{"compound": "SrCa2Zn2", "space_group": "Cmmm", "method": "phonons alone in r2SCAN, at 300 K", "electronic mean free path ℓ at T = 300 K from r²SCAN, with any spin–orbit coupling correction included [nm]": 8.2, "r2SCAN electron-phonon resistivity at 300 K, SOC-corrected where applicable [micro-ohm cm]": 20.49}
{"compound": "LuHfN2", "space_group": "R-3m", "method": "the Boltzmann equation for a metal (on r2SCAN's electron-phonon coupling, with PBEsol's spin-orbit correction)", "electronic mean free path ℓ at T = 300 K from r²SCAN, with any spin–orbit coupling correction included [nm]": 9.5, "phonon contribution to the electrical resistivity at 300 K [micro-ohm cm]": 12.19, "line resistivity at 8 nm linewidth and 300 K (square cross-section, r2SCAN with any spin-orbit coupling correction) [micro-ohm cm]": 26.7, "Drude momentum relaxation time of electrons at 300 K in r2SCAN, with any spin-orbit coupling correction included [fs]": 9.0, "r2SCAN electrical resistivity anisotropy ratio (max/min, including any SOC correction)": 1.08, "lowest principal value of ρ_e-ph at 300 K from r2SCAN with any correction for spin-orbit interaction [micro-ohm cm]": 11.57}
{"compound": "CaPd2Al", "space_group": "P6_3/mmc", "method": "phonons alone in r2SCAN, at 300 K", "electronic mean free path ℓ at T = 300 K from r²SCAN, with any spin–orbit coupling correction included [nm]": 12.8, "phonon contribution to the electrical resistivity at 300 K [micro-ohm cm]": 8.92}
{"compound": "B2 rhodium aluminide", "space_group": "Pm-3m", "method": "phonons alone in r2SCAN, at 300 K", "electronic mean free path ℓ at T = 300 K from r²SCAN, with any spin–orbit coupling correction included [nm]": 58.9, "r2SCAN electron-phonon resistivity at 300 K, SOC-corrected where applicable [micro-ohm cm]": 4.22}
{"compound": "Ni4BeZn3", "space_group": "P4/mmm", "method": "phonons alone in r2SCAN, at 300 K", "electronic mean free path ℓ at T = 300 K from r²SCAN, with any spin–orbit coupling correction included [nm]": 25.1, "phonon contribution to the electrical resistivity at 300 K [micro-ohm cm]": 4.59}
{"compound": "Sc3HfN4", "space_group": "Cmmm", "method": "the Boltzmann equation for a metal (on r2SCAN's electron-phonon coupling, with PBEsol's spin-orbit correction)", "electronic mean free path ℓ at T = 300 K from r²SCAN, with any spin–orbit coupling correction included [nm]": 17.1, "phonon contribution to the electrical resistivity at 300 K [micro-ohm cm]": 10.18, "line resistivity at 8 nm linewidth and 300 K (square cross-section, r2SCAN with any spin-orbit coupling correction) [micro-ohm cm]": 24.9, "Drude momentum relaxation time of electrons at 300 K in r2SCAN, with any spin-orbit coupling correction included [fs]": 18.0, "r2SCAN electrical resistivity anisotropy ratio (max/min, including any SOC correction)": 1.03, "lowest principal value of ρ_e-ph at 300 K from r2SCAN with any correction for spin-orbit interaction [micro-ohm cm]": 10.08}
{"compound": "GaZr3N2", "space_group": "P63/mmc", "method": "phonons alone in r2SCAN, at 300 K", "electronic mean free path ℓ at T = 300 K from r²SCAN, with any spin–orbit coupling correction included [nm]": 3.3, "phonon contribution to the electrical resistivity at 300 K [micro-ohm cm]": 67.67}
{"compound": "AlB2-type yttrium diboride", "space_group": "P6/mmm", "method": "phonons alone in r2SCAN, at 300 K", "electronic mean free path ℓ at T = 300 K from r²SCAN, with any spin–orbit coupling correction included [nm]": 9.7, "r2SCAN electron-phonon resistivity at 300 K, SOC-corrected where applicable [micro-ohm cm]": 14.57}
{"compound": "beta′-MgAg", "method": "phonons alone in r2SCAN, at 300 K", "electronic mean free path ℓ at T = 300 K from r²SCAN, with any spin–orbit coupling correction included [nm]": 25.9, "r2SCAN electron-phonon resistivity at 300 K, SOC-corrected where applicable [micro-ohm cm]": 3.75}
{"compound": "In4As3Te", "space_group": "I-42m", "method": "the Boltzmann equation for a metal (on r2SCAN's electron-phonon coupling, with PBEsol's spin-orbit correction)", "electronic mean free path ℓ at T = 300 K from r²SCAN, with any spin–orbit coupling correction included [nm]": 7.4, "r2SCAN electron-phonon resistivity at 300 K, SOC-corrected where applicable [micro-ohm cm]": 41.94, "line resistivity at 8 nm linewidth and 300 K (square cross-section, r2SCAN with any spin-orbit coupling correction) [micro-ohm cm]": 72.2, "Drude momentum relaxation time of electrons at 300 K in r2SCAN, with any spin-orbit coupling correction included [fs]": 9.5, "maximum-to-minimum directional resistivity ratio": 1.27, "phonon contribution to the resistivity at T = 300 K along the best-conducting axis [micro-ohm cm]": 38.99}
{"compound": "Ti5N2", "space_group": "C2/c", "method": "phonons alone in r2SCAN, at 300 K", "electronic mean free path ℓ at T = 300 K from r²SCAN, with any spin–orbit coupling correction included [nm]": 3.2, "r2SCAN electron-phonon resistivity at 300 K, SOC-corrected where applicable [micro-ohm cm]": 86.34}
{"compound": "Zr2Mo2C3", "space_group": "C2/m", "method": "phonons alone in r2SCAN, at 300 K", "electronic mean free path ℓ at T = 300 K from r²SCAN, with any spin–orbit coupling correction included [nm]": 5.2, "phonon contribution to the electrical resistivity at 300 K [micro-ohm cm]": 31.87}
{"compound": "Co2Al2Ge", "space_group": "P-3m1", "method": "phonons alone in r2SCAN, at 300 K", "electronic mean free path ℓ at T = 300 K from r²SCAN, with any spin–orbit coupling correction included [nm]": 10.0, "r2SCAN electron-phonon resistivity at 300 K, SOC-corrected where applicable [micro-ohm cm]": 11.41}
{"compound": "In4SbSe3", "space_group": "I4/mmm", "method": "the Boltzmann equation for a metal (on r2SCAN's electron-phonon coupling, with PBEsol's spin-orbit correction)", "electronic mean free path ℓ at T = 300 K from r²SCAN, with any spin–orbit coupling correction included [nm]": 5.0, "r2SCAN electron-phonon resistivity at 300 K, SOC-corrected where applicable [micro-ohm cm]": 34.15, "line resistivity at 8 nm linewidth and 300 K (square cross-section, r2SCAN with any spin-orbit coupling correction) [micro-ohm cm]": 49.9, "Drude scattering time τ at 300 K [fs]": 4.87, "r2SCAN electrical resistivity anisotropy ratio (max/min, including any SOC correction)": 1.06, "lowest principal value of ρ_e-ph at 300 K from r2SCAN with any correction for spin-orbit interaction [micro-ohm cm]": 33.55}
{"compound": "Zr2N", "space_group": "P42/mnm", "method": "phonons alone in r2SCAN, at 300 K", "electronic mean free path ℓ at T = 300 K from r²SCAN, with any spin–orbit coupling correction included [nm]": 5.8, "phonon contribution to the electrical resistivity at 300 K [micro-ohm cm]": 27.27}
{"compound": "CaY3Pt2", "space_group": "Pmc21", "method": "the Boltzmann equation for a metal (on r2SCAN's electron-phonon coupling, with PBEsol's spin-orbit correction)", "electronic mean free path ℓ at T = 300 K from r²SCAN, with any spin–orbit coupling correction included [nm]": 1.4, "phonon contribution to the electrical resistivity at 300 K [micro-ohm cm]": 248.91, "line resistivity at 8 nm linewidth and 300 K (square cross-section, r2SCAN with any spin-orbit coupling correction) [micro-ohm cm]": 151.2, "Drude momentum relaxation time of electrons at 300 K in r2SCAN, with any spin-orbit coupling correction included [fs]": 6.6, "r2SCAN electrical resistivity anisotropy ratio (max/min, including any SOC correction)": 3.01, "lowest principal value of ρ_e-ph at 300 K from r2SCAN with any correction for spin-orbit interaction [micro-ohm cm]": 138.41}
{"compound": "LaNi4In6", "space_group": "I-42m", "method": "phonons alone in r2SCAN, at 300 K", "electronic mean free path ℓ at T = 300 K from r²SCAN, with any spin–orbit coupling correction included [nm]": 6.9, "r2SCAN electron-phonon resistivity at 300 K, SOC-corrected where applicable [micro-ohm cm]": 55.52}
{"compound": "CuSi", "space_group": "Immm", "method": "phonons alone in r2SCAN, at 300 K", "electronic mean free path ℓ at T = 300 K from r²SCAN, with any spin–orbit coupling correction included [nm]": 17.5, "r2SCAN electron-phonon resistivity at 300 K, SOC-corrected where applicable [micro-ohm cm]": 7.44}
{"compound": "CdSn2As2", "space_group": "R-3m", "method": "the Boltzmann equation for a metal (on r2SCAN's electron-phonon coupling, with PBEsol's spin-orbit correction)", "electronic mean free path ℓ at T = 300 K from r²SCAN, with any spin–orbit coupling correction included [nm]": 8.7, "phonon contribution to the electrical resistivity at 300 K [micro-ohm cm]": 23.47, "line resistivity at 8 nm linewidth and 300 K (square cross-section, r2SCAN with any spin-orbit coupling correction) [micro-ohm cm]": 41.6, "Drude momentum relaxation time of electrons at 300 K in r2SCAN, with any spin-orbit coupling correction included [fs]": 8.6, "r2SCAN electrical resistivity anisotropy ratio (max/min, including any SOC correction)": 1.33, "lowest principal value of ρ_e-ph at 300 K from r2SCAN with any correction for spin-orbit interaction [micro-ohm cm]": 21.55}
{"compound": "Zr2NbC2", "space_group": "C2/m", "method": "phonons alone in r2SCAN, at 300 K", "electronic mean free path ℓ at T = 300 K from r²SCAN, with any spin–orbit coupling correction included [nm]": 5.1, "phonon contribution to the electrical resistivity at 300 K [micro-ohm cm]": 40.40}
{"compound": "KAuCd2", "space_group": "R3m", "method": "the Boltzmann equation for a metal (on r2SCAN's electron-phonon coupling, with PBEsol's spin-orbit correction)", "electronic mean free path ℓ at T = 300 K from r²SCAN, with any spin–orbit coupling correction included [nm]": 8.8, "r2SCAN electron-phonon resistivity at 300 K, SOC-corrected where applicable [micro-ohm cm]": 20.62, "line resistivity at 8 nm linewidth and 300 K (square cross-section, r2SCAN with any spin-orbit coupling correction) [micro-ohm cm]": 24.3, "Drude scattering time τ at 300 K [fs]": 8.9, "r2SCAN electrical resistivity anisotropy ratio (max/min, including any SOC correction)": 7.98, "lowest principal value of ρ_e-ph at 300 K from r2SCAN with any correction for spin-orbit interaction [micro-ohm cm]": 14.60}
{"compound": "Ta4MoC4", "space_group": "I4/m", "method": "the Boltzmann equation for a metal (on r2SCAN's electron-phonon coupling, with PBEsol's spin-orbit correction)", "electronic mean free path ℓ at T = 300 K from r²SCAN, with any spin–orbit coupling correction included [nm]": 7.2, "phonon contribution to the electrical resistivity at 300 K [micro-ohm cm]": 30.09, "line resistivity at 8 nm linewidth and 300 K (square cross-section, r2SCAN with any spin-orbit coupling correction) [micro-ohm cm]": 42.9, "Drude momentum relaxation time of electrons at 300 K in r2SCAN, with any spin-orbit coupling correction included [fs]": 11.2, "r2SCAN electrical resistivity anisotropy ratio (max/min, including any SOC correction)": 1.53, "lowest principal value of ρ_e-ph at 300 K from r2SCAN with any correction for spin-orbit interaction [micro-ohm cm]": 26.62}
{"compound": "Mg16Al12Sn", "space_group": "I-43m", "method": "the Boltzmann equation for a metal (on r2SCAN's electron-phonon coupling, with PBEsol's spin-orbit correction)", "electronic mean free path ℓ at T = 300 K from r²SCAN, with any spin–orbit coupling correction included [nm]": 7.1, "phonon contribution to the electrical resistivity at 300 K [micro-ohm cm]": 30.51, "line resistivity at 8 nm linewidth and 300 K (square cross-section, r2SCAN with any spin-orbit coupling correction) [micro-ohm cm]": 54.4, "Drude momentum relaxation time of electrons at 300 K in r2SCAN, with any spin-orbit coupling correction included [fs]": 8.7, "r2SCAN electrical resistivity anisotropy ratio (max/min, including any SOC correction)": 1.00, "lowest principal value of ρ_e-ph at 300 K from r2SCAN with any correction for spin-orbit interaction [micro-ohm cm]": 30.51}
{"compound": "La10Sn4O3", "space_group": "I4/mmm", "method": "the Boltzmann equation for a metal (on r2SCAN's electron-phonon coupling, with PBEsol's spin-orbit correction)", "electronic mean free path ℓ at T = 300 K from r²SCAN, with any spin–orbit coupling correction included [nm]": 2.3, "phonon contribution to the electrical resistivity at 300 K [micro-ohm cm]": 88.89, "line resistivity at 8 nm linewidth and 300 K (square cross-section, r2SCAN with any spin-orbit coupling correction) [micro-ohm cm]": 75.2, "Drude momentum relaxation time of electrons at 300 K in r2SCAN, with any spin-orbit coupling correction included [fs]": 5.7, "r2SCAN electrical resistivity anisotropy ratio (max/min, including any SOC correction)": 3.89, "lowest principal value of ρ_e-ph at 300 K from r2SCAN with any correction for spin-orbit interaction [micro-ohm cm]": 66.88}
{"compound": "V4AlSiC2", "space_group": "P-6m2", "method": "phonons alone in r2SCAN, at 300 K", "electronic mean free path ℓ at T = 300 K from r²SCAN, with any spin–orbit coupling correction included [nm]": 7.7, "r2SCAN electron-phonon resistivity at 300 K, SOC-corrected where applicable [micro-ohm cm]": 19.33}
{"compound": "Sc4As3S", "space_group": "Cmmm", "method": "phonons alone in r2SCAN, at 300 K", "electronic mean free path ℓ at T = 300 K from r²SCAN, with any spin–orbit coupling correction included [nm]": 13.9, "r2SCAN electron-phonon resistivity at 300 K, SOC-corrected where applicable [micro-ohm cm]": 16.65}
{"compound": "beta-Sn", "space_group": "I41/amd", "method": "the Boltzmann equation for a metal (on r2SCAN's electron-phonon coupling, with PBEsol's spin-orbit correction)", "electronic mean free path ℓ at T = 300 K from r²SCAN, with any spin–orbit coupling correction included [nm]": 8.6, "r2SCAN electron-phonon resistivity at 300 K, SOC-corrected where applicable [micro-ohm cm]": 11.26, "line resistivity at 8 nm linewidth and 300 K (square cross-section, r2SCAN with any spin-orbit coupling correction) [micro-ohm cm]": 13.9, "Drude momentum relaxation time of electrons at 300 K in r2SCAN, with any spin-orbit coupling correction included [fs]": 5.5, "maximum-to-minimum directional resistivity ratio": 1.68, "phonon contribution to the resistivity at T = 300 K along the best-conducting axis [micro-ohm cm]": 9.74}
{"compound": "Sc3TiN4", "space_group": "Cmmm", "method": "phonons alone in r2SCAN, at 300 K", "electronic mean free path ℓ at T = 300 K from r²SCAN, with any spin–orbit coupling correction included [nm]": 11.8, "r2SCAN electron-phonon resistivity at 300 K, SOC-corrected where applicable [micro-ohm cm]": 14.89}
{"compound": "Sc2In2S", "space_group": "R-3m", "method": "phonons alone in r2SCAN, at 300 K", "electronic mean free path ℓ at T = 300 K from r²SCAN, with any spin–orbit coupling correction included [nm]": 2.9, "phonon contribution to the electrical resistivity at 300 K [micro-ohm cm]": 66.55}
{"compound": "Rb3Au7", "space_group": "Cmmm", "method": "the Boltzmann equation for a metal (on r2SCAN's electron-phonon coupling, with PBEsol's spin-orbit correction)", "electronic mean free path ℓ at T = 300 K from r²SCAN, with any spin–orbit coupling correction included [nm]": 10.0, "r2SCAN electron-phonon resistivity at 300 K, SOC-corrected where applicable [micro-ohm cm]": 40.76, "line resistivity at 8 nm linewidth and 300 K (square cross-section, r2SCAN with any spin-orbit coupling correction) [micro-ohm cm]": 38.3, "Drude momentum relaxation time of electrons at 300 K in r2SCAN, with any spin-orbit coupling correction included [fs]": 12.2, "maximum-to-minimum directional resistivity ratio": 4.04, "phonon contribution to the resistivity at T = 300 K along the best-conducting axis [micro-ohm cm]": 21.94}
{"compound": "Dy2ZrN3", "space_group": "P-3m1", "method": "phonons alone in r2SCAN, at 300 K", "electronic mean free path ℓ at T = 300 K from r²SCAN, with any spin–orbit coupling correction included [nm]": 9.1, "r2SCAN electron-phonon resistivity at 300 K, SOC-corrected where applicable [micro-ohm cm]": 19.80}
{"compound": "Li3CdTl2", "space_group": "P4/mmm", "method": "the Boltzmann equation for a metal (on r2SCAN's electron-phonon coupling, with PBEsol's spin-orbit correction)", "electronic mean free path ℓ at T = 300 K from r²SCAN, with any spin–orbit coupling correction included [nm]": 6.4, "r2SCAN electron-phonon resistivity at 300 K, SOC-corrected where applicable [micro-ohm cm]": 19.50, "line resistivity at 8 nm linewidth and 300 K (square cross-section, r2SCAN with any spin-orbit coupling correction) [micro-ohm cm]": 25.9, "Drude momentum relaxation time of electrons at 300 K in r2SCAN, with any spin-orbit coupling correction included [fs]": 5.2, "maximum-to-minimum directional resistivity ratio": 1.08, "phonon contribution to the resistivity at T = 300 K along the best-conducting axis [micro-ohm cm]": 19.03}